Calculated properties

Formula	Space group	System	Theory	Remark	Result	measured
CdZn2S3	Cm, no. 8	neutral Zn vacancy defect (VZn) (site 4 of 4), 36-atom cell, μi = μi(pure element)	PET-OMat-S+D3(BJ) (machine-learned potential)	-	defect formation enthalpy ΔHf 3.9 eV	-
A15 Nb3Al	-	-	WC	-	electronic DOS in a window of about ±0.4 eV centered on the Fermi energy 1.308 states/eV per atom	-
TiTaCoRuAl4	Pmm2, no. 25	-	PBEsol+DMFT	-	largest persistent d-electron local moment in the paramagnet 0.156 μB; highest instantaneous on-site magnetic moment of the d electrons 1.618 μB; QP mass enhancement 1.140	-
ordered In0.6Ga0.4Te	I4/mmm, no. 139	(001) surface plane, 15.0 Å slab	DFT-LDA	-	work function φ 4.9 eV	-
Ga4Al2PAs5	P1	neutral P interstitial, 24-atom cell, from the pure elements	r2SCAN meta-GGA	-	defect formation enthalpy ΔHf 3.3 eV	-
Ti2NbIn	Cmcm, no. 63	(001) surface plane, 9.4 Å slab	mBEEF	doubtful: it includes the strain energy of another functional's geometry	E_surf 1.8 J m-2	-
TiTaNiAu	P4mm, no. 99	(110) surface plane, 9.0 Å slab	HISS	-	work function φ 4.8 eV	-
TiS	P63/mmc	Cr substituting for Ti, 1 in 18	DFT (PBEsol)	-	energy of substitution 2.3 eV	-
MnAu2Zn	Fm-3m, no. 225	(110) surface plane, 6.6 Å slab	optPBE-vdW	-	net magnetic moment μ 1.1 μB per atom	-
Ba2MgBi2	Cmc2_1, no. 36	(110) surface plane, 14.4 Å slab	DFT (PBEsol)	-	ionization energy 2.9 eV	-
Hg2InSe	C2/m, no. 12	-	DFT (PBEsol)	-	length of lattice vector a 16.09 Å; b lattice parameter 4.052 Å; lattice constant c 6.931 Å; density 9.031 g/cm^3; mean nearest-neighbour (NN) spacing 2.837 Å; lattice angle β of the conventional cell 104.4 degrees	-
Ca2Zn2SiGe	P-6m2, no. 187	(11-20) surface plane, 4.2 Å slab	r²SCAN+D3(BJ)	-	electron affinity χ 3.2 eV	-
La3AuZn2	-	(110) thin film, thickness ≈ 8 Å, Hg substituted for the outermost Au	HSE12s+SOC	-	electronic DOS in a window of about ±0.2 eV centered on the Fermi energy 0.878 states/eV per atom	-
VCoPtPd	I-4m2, no. 119	neutral Pt antisite on the Pd site (Pt_{Pd}), 32-atom cell, μi = μi(pure element)	DFT (PBEsol)	doubtful	defect formation enthalpy ΔHf -0.4 eV	-
Cs2TlAs	P2_1/m, no. 11	(010) surface plane, 9.9 Å slab	WC	-	electron affinity χ 1.7 eV	-
Ir2Al3	P-3m1, no. 164	neutral native Al interstitial (Al_{i}), 45-atom supercell, Al-rich conditions	DFT (PBEsol)	doubtful	defect formation enthalpy ΔHf -1.1 eV	-
La6CN2	P-1, no. 2	(100) surface plane, 10.7 Å slab	HSE06 hybrid DFT	doubtful: it includes the strain energy of another functional's geometry	E_surf 0.7 J m-2	-
LaMo11Ir4	Immm, no. 71	two solute atoms near each other	HSE12s	doubtful: it includes the strain energy of another functional's geometry	energy change ΔE on forming the pair from isolated defects -0.786 eV	-
Fr2NaTlCl6	Fm-3m, no. 225	neutral Tl antisite on the Na site (TlNa), calculated in a cell of 40 atoms	r2SCAN meta-GGA	-	calculated maximum gap around the Fermi energy 2.472 eV; calculated energy separation between the highest filled and lowest empty states 1.734 eV	-
RhPt3In	Cmcm	(001) surface, 7.9 Å film	HSE12	-	calculated Eg 0.0 eV	-
IrPdCuGa	F-43m, no. 216	(110) surface plane, 10.6 Å slab	DFT (PBEsol)	-	E_surf 1.9 J m-2	-
Cr2Rh3Zn	P4/mmm, no. 123	-	v2-sregTM	-	electronic DOS in a window of about ±0.2 eV centered on the Fermi energy 0.766 states/eV per atom; electron spin polarization in an energy window around EF 74.18 %; maximum site-projected spin moment 2.371 μB	-
Li2TeCl6	P-31m	-	PBEsol+D3(BJ)	-	me* 1.26 m_0	-
Zr6AuAg	Pm-3, no. 200	-	r2SCAN meta-GGA	-	electronic DOS in a window of about ±0.4 eV centered on the Fermi energy 1.015 states/eV per atom	-
NaLa2TlSe2S2	P2/m	-	WC	-	Debye temperature from elastic constants 223.6 K	-
La2RhSi3	P6/mmm	Ga substituting for Si, 1 in 12	optB88-vdW	doubtful: it includes the strain energy of another functional's geometry	energy of substitution 0.3 eV	-
PbCaZnS3	Cmcm	-	TASK	-	calculated Eg 3.3 eV	-
InGaSb2	Pmc21	(110) surface, 3.9 Å film	GW (G0W0 from PBEsol)	-	calculated minimum vertical band gap 2.455 eV	bulk Ga0.5In0.5Sb (alloy, F-43m): band gap = 0.43 eV
CePdSb2	P4/nmm	neutral Pd vacancy, 32-atom cell, from the pure elements	HSE06 hybrid DFT	doubtful: it includes the strain energy of another functional's geometry	defect formation enthalpy ΔHf 1.2 eV	-
IrRhAl2	Fm-3m	(110) surface, 10.5 Å film	sX-LDA	-	work function φ 5.2 eV	-
Ta2NbAl9	I4/mmm, no. 139	neutral Nb vacancy defect (VNb), 48-atom cell, μi = μi(pure element)	DFT (PBEsol)	-	defect formation enthalpy ΔHf 2.6 eV	-
Bi4TeSeS	P2_1/m, no. 11	-	HSE06+D3(BJ)	-	calculated Eg 0.0 eV	-